Simulation summary

Q: What does r2SCAN+U shifted to the HSE06 gap give for CuMgFeF6 (P42nm)?
A: The efficiency of an ideal solar cell 0.5 μm thick by direct absorption is 15.2 %.

Task: estimate the r2SCAN+SOC result for Bi12MnO20 (C2).
Answer: orbital moments (spins along [0.62 0 1], Mn) -0.022 μB

Task: estimate the DFT (r2SCAN) result for YScMg4 (C2/m).
Answer: states at Fermi level 0.75 per eV per atom and unenhanced Sommerfeld coefficient 10.62 mJ/(mol K²)

Task: estimate the r2SCAN+rVV10 result for C12H12HgI2N2 (P-1).
Answer: field gradient Vzz (Hg) 18.2 ×10²¹ V/m², field gradient's asymmetry (Hg) 0.27, quadrupole coupling size (Hg) 171 MHz and highest NQR line (Hg) 86.3 MHz

Q: What does DFT (r2SCAN) give for W2RhPt (Cmmm)?
A: The field gradient Vzz (W) is 5.24 ×10²¹ V/m², the field gradient's asymmetry (W) is 0.08, the field gradient Vzz (Pt) is -14.4 ×10²¹ V/m² and the field gradient's asymmetry (Pt) is 0.77.

Q: What does r2SCAN+rVV10 give for I-43d Sc4C3(100) on P-421m BaS3(001)?
A: The interface dipole is -1.27 eV.

Q: What does r2SCAN+rVV10 give for SmTe3 (Cmcm)?
A: The daylight through a 10 nm film is 57 %.

Task: estimate the DFT (r2SCAN) result for a neutral palladium vacancy defect (Vac_{Pd}) in SrPdSi3 (I4mm) (Pd-rich chemical potentials) (remark: ends as Si on Pd's site beside a vacancy of Si).
Answer: formation energy 2.5 eV

Task: estimate the DFT (r2SCAN) result for GdCBr (C2/m).
Answer: Curie Weiss temperature -13 K
When it is measured, the Curie-Weiss temperature is -37 K (magnetic susceptibility).

Task: estimate the r2SCAN+rVV10 result for Cr(O2)F2 (C2/m).
Answer: electron effective mass 1.60 electron masses

Task: estimate the DFT (r2SCAN) result for an a-Al2Ba2O5/4H-SiC gate stack (remark: a learned potential made the glass).
Answer: insulator density 4.263 g/cm³ and insulator's optical permittivity 2.956

Task: estimate the G0W0 from HSE06 result for BaV2O6·H2O (P212121) (with r2SCAN cell and atomic positions).
Answer: calculated band gap 5.7 eV

Q: What does r2SCAN with HSE06 band edges give for Mn on Ca's site in Ca2NF (Fd-3m) (in the growth that favours it most)?
A: The formation energy with Fermi level at valence band top (charge +1) is -0.93 eV and the formation energy with Fermi level at valence band top (charge 0) is 0.72 eV.

Task: estimate the DFT (r2SCAN) result for MnPtAu2 (P4/mmm).
Answer: field gradient Vzz (Au) 12.5 ×10²¹ V/m², field gradient's asymmetry (Au) 0.55, quadrupole coupling size (Au) 165 MHz and highest NQR line (Au) 86.7 MHz

Task: estimate the HSE06+SOC result for positive charge carriers (holes) in ZnC4O4·2H2O (C2/c) (remark: The holes are so heavy that they may hop rather than move in bands, which the calculation assumes).
Answer: Seebeck coefficient at 900 K (doping 1e+18 per cm³) 836 μV/K, Seebeck coefficient at 900 K (doping 1e+19 per cm³) 638 μV/K, Seebeck coefficient at 900 K (doping 1e+20 per cm³) 440 μV/K and Seebeck coefficient at 900 K (doping 1e+21 per cm³) 242 μV/K

Task: estimate the DFT (r2SCAN) result for the 193Ir Mössbauer resonance in Na2PdIrF8 (P-1).
Answer: quadrupole splitting (Ir) -4.00 mm/s, field gradient Vzz (Ir) -25.9 ×10²¹ V/m² and field gradient's asymmetry (Ir) 0.12

Q: What does DFT (r2SCAN) give for ScAu2Sb (P4/mmm)?
A: The quadrupole coupling size (Au) is 86.4 MHz and the highest NQR line (Au) is 45.6 MHz.

Q: What does r2SCAN with HSE06 band edges give for a cobalt-for-zinc substitution (Co_{Zn}) in LN-type zinc metatitanate (under the most favorable growth conditions for the defect) (remark: further charges may be stable)?
A: The formation energy with Fermi level in mid gap is 0.05 eV.

Q: What does r2SCAN+SOC give for Ni2RuPt (I-4m2)?
A: The orbital moments (spins along c, Ru) is 0.029 μB, the orbital moments (spins along c, Pt) is 0.012 μB, the orbital moments (spins along a, Ru) is 0.047 μB and the orbital moments (spins along a, Pt) is -0.014 μB.

Task: estimate the r2SCAN+rVV10 with dielectric-dependent hybrid r2SCAN band edges result for the CuAlSe2(101) [I-42d]/ZnSnP2(101) [I-42d] interface, coincidence cell 2 (remark: this method missed its lab check).
Answer: valence offset (film less substrate) -0.57 eV and conduction offset (film less substrate) 0.21 eV

Q: What does DFT (r2SCAN) give for amorphous Ti67N17Zn16 (remark: a learned potential made the glass; the density missed its lab check)?
A: The mean coordination by solid-angle shells is 11.356 and the mean bond length by solid-angle shells is 2.738 Å.

Q: What does r2SCAN+rVV10 give for LaCeAg2Sb4 (P4mm)?
A: The states at the Fermi level per eV per atom of its element (La 5d) is 0.16, the states at the Fermi level per eV per atom of its element (La 4f) is 0.056, the states at the Fermi level per eV per atom of its element (Ce 5d) is 0.17, the states at the Fermi level per eV per atom of its element (Ce 4f) is 1.42, the states at the Fermi level per eV per atom of its element (Ag 4d) is 0.040 and the states at the Fermi level per eV per atom of its element (Sb 5s) is 0.020.

Task: estimate the r2SCAN with HSE06 band edges result for interstitial strontium (Sr_{i}) in SrCaF4 (R-3m) (under the most favorable growth conditions for the defect) (remark: further charges may be stable).
Answer: formation energy with Fermi level in mid gap -2.21 eV

Q: What does DFT (r2SCAN) give for the 197Au Mössbauer spectrum of La2Au6Al3 (R-3c)?
A: The quadrupole splitting (Au) is 1.79 mm/s, the field gradient Vzz (Au) is 15.7 ×10²¹ V/m² and the field gradient's asymmetry (Au) is 0.70.

Task: estimate the r2SCAN+U result for Ni2FePdO6 (R3).
Answer: rms displacement along one axis at 298 K (Ni) 0.061 Å, rms displacement along one axis at 298 K (Fe) 0.067 Å, rms displacement along one axis at 298 K (Pd) 0.054 Å and rms displacement along one axis at 298 K (O) 0.072 Å

Task: estimate the DFT (r2SCAN) result for HfPtZn (P-62m).
Answer: field gradient Vzz (Hf) -8.69 ×10²¹ V/m², field gradient's asymmetry (Hf) 0.74 and quadrupole coupling size (Hf) 708 MHz

Q: What does HSE06+SOC give for positive charge carriers (holes) in Ba2AuInO4 (P4/mmm)?
A: The Seebeck coefficient at 300 K (doping 1e+19 per cm³) is 320 μV/K, the Seebeck coefficient at 300 K (doping 1e+20 per cm³) is 124 μV/K and the Seebeck coefficient at 300 K (doping 1e+21 per cm³) is 41 μV/K.

Q: What does r2SCAN with HSE06 band edges give for interstitial vanadium in indium orthovanadate-V (under the most favorable growth conditions for the defect) (remark: further charges may be stable)?
A: The formation energy with Fermi level in mid gap is -2.04 eV.

Task: estimate the r2SCAN+SOC result for Ti2CrCu (P4/mmm).
Answer: magnetic anisotropy constant -0.024 MJ/m³ and magnetic anisotropy energy -0.0087 meV per magnetic atom

Q: What does DFT (r2SCAN) give for SrCa2Ag (P4/mmm)?
A: The states at Fermi level is 0.49 per eV per atom and the unenhanced Sommerfeld coefficient is 4.56 mJ/(mol K²).

Task: estimate the DFT (r2SCAN) result for Bi6TaO12 (R-3).
Answer: width of hyperbolic range 0.15 eV

Q: What does r2SCAN+SOC give for Fe6SiB2 (Immm)?
A: The magnetic anisotropy constant is 0.50 MJ/m³, the magnetic anisotropy energy is 0.046 meV per magnetic atom, the magnetic anisotropy field is 0.71 T, the magnetic hardness parameter is 0.45 and the bound on the energy product is 594 kJ/m³.